DFT results

Q: What does PET-OMat-S (machine-learned potential) give for Sr8IrRu3 (Pm-3m) (remark: doubtful: the cell and its end members may not have kept one structure)?
A: The mixing enthalpy with respect to Fm-3m Sr2Ir and Fm-3m Sr2Ru is -4.455 meV atom⁻¹.

Q: What does DFT (PBEsol) give for Sr8RuIr3 (Pm-3m) (remark: doubtful: the cell and its end members may not have kept one structure)?
A: The mixing enthalpy with respect to Fm-3m Sr2Ir and Fm-3m Sr2Ru is -0.987 meV atom⁻¹.